Q: What does r2SCAN give for AgHfTeO₆ (C2/c)?
A: The elastic constant (C11) is 232 GPa, the elastic constant (C12) is 116 GPa, the elastic constant (C13) is 51.3 GPa, the elastic constant (C22) is 178 GPa, the elastic constant (C23) is 21.9 GPa and the elastic constant (C33) is 93.5 GPa.

Task: estimate the r2SCAN+rVV10 result for LaYbSe₃ (Cmcm).
Answer: elastic constant (C44) 25.1 GPa, elastic constant (C55) 28.6 GPa and elastic constant (C66) 31.8 GPa

Task: estimate the r2SCAN+rVV10 result for C₂H₄LiO₅P (P2₁/c).
Answer: elastic constant (C46) 0.0 GPa

Task: estimate the r2SCAN result for La₄MgPt (F-43m).
Answer: elastic constant (C11) 66.2 GPa, elastic constant (C12) 33.5 GPa and elastic constant (C44) 19.7 GPa

Q: What does r2SCAN give for Zr₃Pd₄As₄ (Pm)?
A: The elastic constant (C46) is -0.1 GPa.

Task: estimate the r2SCAN+U result for CuNi₂TeO₆ (P1).
Answer: elastic constant (C44) 57.0 GPa, elastic constant (C55) 61.9 GPa, elastic constant (C66) 72.4 GPa, elastic constant (C14) 2.8 GPa, elastic constant (C15) 0.1 GPa and elastic constant (C16) 16.5 GPa

Q: What does r2SCAN give for Ag₅(BF₄)₂F₄ (P-1)?
A: The elastic constant (C24) is -0.3 GPa, the elastic constant (C25) is -2.9 GPa, the elastic constant (C26) is 9.7 GPa, the elastic constant (C34) is 4.9 GPa, the elastic constant (C35) is 2.3 GPa and the elastic constant (C36) is 7.5 GPa.

Task: estimate the r2SCAN result for CrMnRh4Ga2 (P4/mmm).
Answer: elastic constant (C11) 341 GPa, elastic constant (C12) 99.4 GPa, elastic constant (C13) 168 GPa, elastic constant (C33) 278 GPa, elastic constant (C44) 123 GPa and elastic constant (C66) 61.1 GPa